Q: What does r²SCAN give for NaPt2Si2 [I4/mmm]?
A: The volume is 16.8 Å³/atom.